Computed values

Task: estimate the r²SCAN on r²SCAN+rVV10 geometries result for intact adsorbed WF6 on surface-hydroxylated m-ZrO₂(1̄11) (4.5 OH_br/nm²) (0.75 nm⁻² coverage) (remark: a bond of the surface opens).
Answer: shift of the vacuum level by the adsorbate (relative to the adsorbate-free surface) 0.91 eV

Task: estimate the r²SCAN on r²SCAN+rVV10 geometries result for the adsorbed product of the step O-H* + TiCl4 → O-TiCl3* + HCl on amorphous Ta₂O₅ bearing 4.7 OH groups per square nanometer (0.79 nm⁻² coverage) (remark: one small patch, and a learned potential made the glass; the surface is metastable, as it has a lower form; the product may have lower forms).
Answer: shift of the vacuum level by the adsorbate (relative to the adsorbate-free surface) 1.10 eV

Q: What does r²SCAN on r²SCAN+rVV10 geometries give for the adsorbed product of the step O-H* + GaMe3 → O-GaMe2* + CH4 on Si(100)-(2×1) with one OH and one H coadsorbed on each dimer in a non-alternating arrangement along the row (0.85 nm⁻² coverage) (remark: the surface is metastable, as it has a lower form; the product may have lower forms)?
A: The shift of the vacuum level by the adsorbate (relative to the adsorbate-free surface) is -0.06 eV.

Q: What does r²SCAN on r²SCAN+rVV10 geometries give for reacted NF3 (split into NO (with O from the slab, on O) and 3 × F (on In)) on clean In₂O₃(111) (bixbyite, space group Ia-3) (0.56 nm⁻² coverage) (remark: other products may be lower)?
A: The shift of the vacuum level by the adsorbate (relative to the adsorbate-free surface) is 0.17 eV.

Q: What does r²SCAN on r²SCAN+rVV10 geometries give for the adsorbed product of the step O-H* + O-Hf(NMe2)3* → (O)2Hf(NMe2)2* + HNMe2 (earlier: Hf(NMe2)4 binds at O-H and loses NMe2 as HNMe2) on amorphous InGaZnO₄ bearing 6.9 OH groups per square nanometer (0.86 nm⁻² coverage) (remark: one small patch, and a learned potential made the glass; the surface is metastable, as it has a lower form; the product may have lower forms)?
A: The shift of the vacuum level by the adsorbate (relative to the adsorbate-free surface) is -0.14 eV.

Q: What does r²SCAN on r²SCAN+rVV10 geometries give for reacted HCOOH (split into CHO2 (on Ti) and H (on O)) on clean rutile TiO₂(110) surface (0.87 nm⁻² coverage) (remark: other products may be lower)?
A: The shift of the vacuum level by the adsorbate (relative to the adsorbate-free surface) is -0.62 eV.

Q: What does r²SCAN on r²SCAN+rVV10 geometries give for reacted SiH2Cl2 (split into ClH2Si (on Al and F) and Cl (on Al)) on AlN(0001), with three F for every four top Al atoms (coverage 1.00 per nm²) (remark: the slab has an unscreened polarization field; other products may be lower)?
A: The shift of the vacuum level by the adsorbate (relative to the adsorbate-free surface) is -0.02 eV.

Task: estimate the r²SCAN on r²SCAN+rVV10 geometries result for intact adsorbed Mo(NtBu)2(NMe2)2 on amorphous SiO₂ surface with F at an areal density of 4.1 atoms/nm² (0.69 nm⁻² coverage) (remark: one small patch, and a learned potential made the glass; the surface is metastable, as it has a lower form).
Answer: shift of the vacuum level by the adsorbate (relative to the adsorbate-free surface) -1.29 eV

Task: estimate the r²SCAN on r²SCAN+rVV10 geometries result for intact adsorbed MgCp2 on HfO₂(1̄11) (monoclinic, fluorinated, F coverage 18.3 nm⁻²) (0.76 nm⁻² coverage) (remark: the surface is metastable, as it has a lower form; partly dissociated, with a bond stretched by over 18%; a bond of the surface opens).
Answer: shift of the vacuum level by the adsorbate (relative to the adsorbate-free surface) -1.33 eV

Q: What does r²SCAN on r²SCAN+rVV10 geometries give for reacted Hf(NMe2)4 (turned into C8H25HfN4 (with H from the slab, on O)) on hydroxylated wurtzite ZnO(101̄0) with 3.0 terminal OH, 3.0 bridging OH and 3.0 H₂O per nm² (0.75 nm⁻² coverage) (remark: other products may be lower)?
A: The shift of the vacuum level by the adsorbate (relative to the adsorbate-free surface) is -0.30 eV.

Q: What does r²SCAN on r²SCAN+rVV10 geometries give for intact adsorbed EtOH on bare β-Si3N4(10-10) (coverage 0.76 per nm²) (remark: a bond of the surface opens)?
A: The shift of the vacuum level by the adsorbate (relative to the adsorbate-free surface) is -1.39 eV.

Q: What does r²SCAN on r²SCAN+rVV10 geometries give for intact adsorbed ClF3 on bare MgO(100) (coverage 0.71 per nm²) (remark: at best metastable, as a reacted form is lower)?
A: The shift of the vacuum level by the adsorbate (relative to the adsorbate-free surface) is 0.99 eV.

Q: What does r²SCAN on r²SCAN+rVV10 geometries give for the adsorbed product of the step Ge-H* + ZnEt2 → Ge-Et* + ZnHEt on hydrogen-passivated Ge(100)-2×1 surface with a single H on every dimer atom (0.78 nm⁻² coverage) (remark: the product may have lower forms)?
A: The shift of the vacuum level by the adsorbate (relative to the adsorbate-free surface) is -0.19 eV.